DD-RSH-CAM gives a beryllium-for-silicon substitution in 3C-carborundum (remark: a further charge may be stable) a max. stable charge state q of 0.00 e and a lower limit of the stable charge states of -2 e.
PBEsol ΔSCF on r²SCAN+rVV10 geometries predicts that a Cl atom (in Cl3Hf; bonded to Hf, and to La of the surface; accepting 2 H bonds from O; one of 2 alike) of the adsorbed product of the step O-H* + HfCl4 → O-HfCl3* + HCl on hydroxyl-terminated hexagonal La2O3(0001) with a surface OH density of 10.0 nm⁻² (coverage 0.83 per nm²) (remark: not checked against measurements; one of several forms of this termination; the surface is metastable, as it has a lower form; the product may have lower forms; a little less sure, as it converged slowly) has a Cl 2p3/2 BE shift (reference: Cl attached to Hf in HfCl4 vapor) of -3.81 eV.